formula, symmetry, method, formation energy [eV/atom]
Ti2Nb2CN3, P4mm, r2SCAN+rVV10, -1.46